DFT results

AlB2-type ZrB2 in P6/mmm, (10-11) surface, 6.5 Å film by SevenNet-0 (machine-learned potential) -> surface energy per unit area 2.3 J/m^2
hexagonal Ge1 Mn2 in No. 194, (10-10) facet, 10.7 Å film by r²SCAN (remark: doubtful: it includes the strain energy of another functional's geometry) -> surface energy per unit area 1.3 J/m^2
Li2TlCl3 in Immm, (010) surface, 5.1 Å film by mBEEF (remark: doubtful: it includes the strain energy of another functional's geometry) -> surface energy per unit area 0.1 J/m^2
trigonal Co1 Cu2 Ni3 in No. 164, (0001) facet, 18.2 Å film by HSE (remark: doubtful: it includes the strain energy of another functional's geometry) -> surface energy per unit area 1.4 J/m^2
cubic Co1 Ge1 Mn1 Ti1 in No. 216, (110) facet, 4.1 Å film by r²SCAN (remark: doubtful: it includes the strain energy of another functional's geometry) -> surface energy per unit area 1.7 J/m^2
orthorhombic C1 Hf6 N5 in No. 65, (010) facet, 6.8 Å film by PET-MAD-S 1.6 (machine-learned potential) -> surface energy per unit area 1.4 J/m^2
monoclinic Pt2 Rh2 Ti3 in No. 12, (001) facet, 6.3 Å film by GGA-PBEsol -> surface energy per unit area 2.3 J/m^2
tetragonal Bi2 Hg1 Sn2 in No. 127, (100) facet, 12.9 Å film by vdW-DF-cx -> surface energy per unit area 0.5 J/m^2
tetragonal Au1 Zr1 in No. 129, (110) facet, 12.4 Å film by r2SCAN+SOC (remark: doubtful: it includes the strain energy of another functional's geometry) -> surface energy per unit area 1.5 J/m^2
tetragonal Ag4 Ba3 La1 in No. 123, (110) facet, 11.1 Å film by GGA-PBEsol -> surface energy per unit area 0.5 J/m^2
tetragonal Co1 Fe1 Ni3 in No. 107, (100) facet, 7.4 Å film by r²SCAN -> surface energy per unit area 2.5 J/m^2
tetragonal Bi2 U1 in No. 129, (001) facet, 8.8 Å film by GGA-PBEsol (remark: not the ground state) -> surface energy per unit area 0.6 J/m^2
TiO2 in Pnma, (001) surface, 18.1 Å film by SCAN (remark: doubtful: it includes the strain energy of another functional's geometry) -> surface energy per unit area 0.9 J/m^2; vs measured: TiO2 (rutile, P42/mnm): mean surface energy = 2.2 J/m² (surface enthalpy)
cubic Ba1 F6 Si1 in No. 225, (001) facet, 12.8 Å film by r²SCAN -> surface energy per unit area 0.3 J/m^2
Sr5S4Se in C2/m, (100) surface, 18.4 Å film by LDA (remark: doubtful: it includes the strain energy of another functional's geometry) -> surface energy per unit area 1.3 J/m^2
hexagonal Al1 In1 La1 in No. 187, (11-20) facet, 7.1 Å film by PET-OMat-S (machine-learned potential) -> surface energy per unit area 0.9 J/m^2
Au3CuGa2 in Pmmn, (010) surface, 10.7 Å film by PET-MAD-S 1.6 (machine-learned potential) -> surface energy per unit area 0.8 J/m^2
tetragonal Ir3 Pt1 in No. 139, (100) facet, 7.7 Å film by PET-MAD-S 1.6 (machine-learned potential) -> surface energy per unit area 2.7 J/m^2
orthorhombic H1 Mg1 N1 in No. 40, (110) facet, 7.0 Å film by PET-OMat-S+D3(BJ) (machine-learned potential) -> surface energy per unit area 1.3 J/m^2
InPd4Sb3 in Imm2, (010) surface, 5.6 Å film by MACE-MPA-0 (machine-learned potential) -> surface energy per unit area 0.9 J/m^2
Nb5Se4 in I4/m, (001) surface, 3.4 Å film by MS0 (remark: doubtful: it includes the strain energy of another functional's geometry) -> surface energy per unit area 1.3 J/m^2
monoclinic Ge3 Si3 Ta2 Ti1 in No. 5, (001) facet, 13.3 Å film by GGA-PBEsol -> surface energy per unit area 2.4 J/m^2
hexagonal Ga1 Ni1 Pt1 Sc1 in No. 186, (10-10) facet, 14.4 Å film by GGA-PBEsol -> surface energy per unit area 2.1 J/m^2
tetragonal Ga1 Mg4 Zn1 in No. 123, (110) facet, 4.6 Å film by vdW-DF-C09 (remark: doubtful: it includes the strain energy of another functional's geometry) -> surface energy per unit area 1.0 J/m^2
VSnO2 in R-3m, (11-20) surface, 4.6 Å film by GGA-PBEsol -> surface energy per unit area 1.0 J/m^2
trigonal As2 Ca1 Cu2 Sr1 in No. 164, (11-20) facet, 6.3 Å film by GGA-PBEsol -> surface energy per unit area 1.1 J/m^2
hexagonal Ca3 Sn1 in No. 176, (10-10) facet, 12.4 Å film by HSE (remark: doubtful: it includes the strain energy of another functional's geometry) -> surface energy per unit area 0.6 J/m^2
orthorhombic Na1 O3 Os1 in No. 62, (100) facet, 10.7 Å film by HSE (remark: doubtful: it includes the strain energy of another functional's geometry) -> surface energy per unit area 0.9 J/m^2
trigonal Ba1 Fe1 I1 O6 in No. 149, (11-20) facet, 5.2 Å film by PET-OMat-S+D3(BJ) (machine-learned potential) (remark: not the ground state) -> surface energy per unit area 1.1 J/m^2
Co2V2O7 in C2/m, (010) surface, 12.7 Å film by SevenNet-0 (machine-learned potential) -> surface energy per unit area 0.5 J/m^2
orthorhombic S4 Sn1 Ti1 in No. 74, (110) facet, 7.5 Å film by GGA-PBEsol -> surface energy per unit area 0.4 J/m^2
rhombohedral Pb3 S2 Se3 Sn2 in No. 160, (11-20) facet, 6.3 Å film by LDA (remark: doubtful: it includes the strain energy of another functional's geometry) -> surface energy per unit area 0.5 J/m^2